Calculated properties

strontium chromium nitride (SrCrN₃) (No. 11); r²SCAN; Js: 0.17 T; spin polarization P at the Fermi energy: 98 %
lanthanum iron aluminum germanide (La₂FeAl₄Ge₂) (No. 139); r²SCAN; Js: 0.034 T; spin polarization P at the Fermi energy: 3 %
Y-Nb-Co compound YNb₂Co₉ (No. 166); r²SCAN; Js: 1.05 T; spin polarization P at the Fermi energy: -49 %
Ce₄N₂Se₃ (No. 15); r²SCAN; Js: 0.21 T; spin polarization P at the Fermi energy: 95 %
SrNi2In (Pmma); r²SCAN; Js: 0.033 T; spin polarization P at the Fermi energy: -14 %
sodium calcium cerium chloride (NaCaCeCl₆) (No. 163); r²SCAN+U; Js: 0.044 T
gadolinium aluminum carbide (GdAl₃C₃) (No. 194); r²SCAN; Js: 0.92 T; spin polarization P at the Fermi energy: 100 %
Ca-Ni-Cu compound Ca₃Ni₈Cu (No. 160); r²SCAN; Js: 0.17 T; spin polarization P at the Fermi energy: -46 %
V-Au compound V₁₅Au (No. 47); r²SCAN; Js: 0.005 T; spin polarization P at the Fermi energy: 1 %
La-Co-Sn compound LaCoSn₃ (No. 65); r²SCAN; Js: 0.086 T; spin polarization P at the Fermi energy: -36 %
potassium thallium copper chloride (K₂TlCuCl₅) (No. 123); r²SCAN+rVV10; Js: 0.025 T; spin polarization P at the Fermi energy: -14 %
copper bromide (Cu₂Br₃) (No. 44); r²SCAN+rVV10; Js: 0.044 T; spin polarization P at the Fermi energy: -28 %
manganese rhodium titanium selenide (MnRhTiSe₄) (No. 8); r²SCAN; Js: 0.34 T; spin polarization P at the Fermi energy: -62 %
zinc gallium chromium sulfide (ZnGaCr₄S₈) (No. 216); r²SCAN; Js: 0.57 T; spin polarization P at the Fermi energy: 71 %
Ni-Cu compound NiCu₄ (No. 166); r²SCAN; Js: 0.075 T; spin polarization P at the Fermi energy: -18 %
Tl2MnFeCl6 (C2/m); r²SCAN+U+rVV10; Js: 0.048 T